Simulation summary

compound	space group	system	theory	result
Sc2IrInO8	Cmmm, no. 65	neutral V_O (next to 1 In, 1 Ir and 1 Sc), 24-atom cell, from the pure elements	r²SCAN	energy of formation 1.87 eV
BaAgBiS3	P21/m	-	HSE12	computed Eg (direct) 2.178 eV
ordered Hg0.25Zn0.75S0.25Te0.75	Amm2, no. 38	-	SevenNet-0 (machine-learned potential)	B0 43 GPa
FeCo4Si3	Cmmm, no. 65	-	PBEsol	average volume per atom 10.3 Å^3/atom